Simulation summary

We ran r²SCAN+SOC on Pd5AuIn2 (space group I4/mmm) and found that its formation energy is -0.48 eV/atom.

When Ir₃Zn (space group I4/mmm, #139) is calculated with HSE06 hybrid DFT, the formation energy is -0.10 eV/atom.

We ran DFT (PBEsol) on PdCd₂Ga (space group Fmmm, #69) and found that its formation energy is -0.21 eV/atom.

We ran r2SCAN meta-GGA on Sc2O (space group P4/nmm) and found that its formation energy is -2.09 eV/atom.

We ran r2SCAN meta-GGA on InAlBP₃ (space group Cm, #8) and found that its formation energy is -0.33 eV/atom.

When HfWTi₂Si₄ (space group Pmm2, #25) is calculated with MS2 (remark: doubtful: it includes the strain energy of another functional's geometry), the formation energy is -0.26 eV/atom.

When BaPb3Se4 (space group Cmmm) is calculated with DFT-LDA (remark: doubtful: it includes the strain energy of another functional's geometry), the formation energy is -0.90 eV/atom.

We ran DFT (PBEsol) on Ta3NbAs4O4 (space group P1) and found that its formation energy is -1.30 eV/atom.

We ran r²SCAN+SOC on WRu₂Cu (space group Cmcm, #63) and found that its formation energy is 0.09 eV/atom.

We ran DFT (PBEsol) on Zn₃Au₄Sn (space group Im3̄m, #229) and found that its formation energy is -0.09 eV/atom.

When HfZrSiGeO₈ (space group I4̄m2, #119) is calculated with DFT (PBEsol), the formation energy is -2.93 eV/atom.

When Pb₃Se₄ (space group C2/m, #12) is calculated with PET-OMAD-S (machine-learned potential), the formation energy is -0.29 eV/atom.

We ran r2SCAN meta-GGA on Hf5ZrC (space group Cm) and found that its formation energy is -0.29 eV/atom.

We ran DFT-LDA on Mg2GeSiN4 (space group I-4) (remark: doubtful: it includes the strain energy of another functional's geometry) and found that its formation energy is -1.14 eV/atom.

We ran rVV10 on MgAcSnBr (space group R3̄m, #166) and found that its formation energy is -1.09 eV/atom.

We ran HSE06+D3(BJ) on SbNSe (space group P2₁/c, #14) (remark: doubtful: the cell isn't fully relaxed) and found that its formation energy is -0.03 eV/atom.

We ran PET-OMat-S (machine-learned potential) on Hg3CdSe2Te2 (space group Pmm2) and found that its formation energy is -0.26 eV/atom.

We ran DFT (PBEsol) on MgNdCo₂P₂ (space group P3̄m1, #164) and found that its formation energy is -0.83 eV/atom.

We ran MACE-MPA-0 (machine-learned potential) on MgTiNiCu (space group F4̄3m, #216) and found that its formation energy is -0.18 eV/atom.

When PtNiCuAl₃ (space group P3m1, #156) is calculated with SOGGA11, the formation energy is -0.66 eV/atom.

We ran DFT-LDA on CsNaCdSnS₄ (space group I4̄, #82) and found that its formation energy is -0.91 eV/atom.

When KH₂I (space group Pmmn, #59) is calculated with BEEF-vdW (remark: doubtful: it relaxed to a cell whose proportions differ from the given one's by over 8%), the formation energy is -0.83 eV/atom.

We ran PET-MAD-S 1.6 (machine-learned potential) on ZnHg₂Te₃ (space group I4̄m2, #119) and found that its formation energy is -0.33 eV/atom.

We ran MACE-MPA-0 (machine-learned potential) on In₂GaSb₃ (space group P3m1, #156) and found that its formation energy is -0.12 eV/atom.